{"compound": "BaSrMg2", "space_group": "Fm-3m", "system": "(111) surface, ending in Mg over Ba and, on the other side, ending in Sr over Mg", "method": "r2SCAN", "γ_avg [J m-2]": 0.56, "mean tensile surface stress τ (in-plane average) [N/m]": 0.1}
{"compound": "BaAl4O7", "space_group": "Pmn21", "system": "Cl on O's site, site 4b at 0.13 0.73 0.83", "method": "DD-RSH-CAM", "(-/+) charge transition level above the VBM [eV]": 7.21, "(-/+) charge transition level below the CBM [eV]": 1.17}
{"compound": "YMg4Cu(100) surface", "space_group": "No. 65", "system": "outermost layer 2 Mg, subsurface 2 Mg, Y, 2 Cu and 2 Mg", "method": "r2SCAN", "out-of-plane displacement of outer magnesium atoms (positive away from the slab centre) [Å]": -0.05}
{"compound": "BaBiO(BO3)", "space_group": "No. 62", "system": "(100) surface plane, outermost layer BiO3B, subsurface O, from the bulk band edges", "method": "HSE06", "E_vac − E_CBM [eV]": 2.22}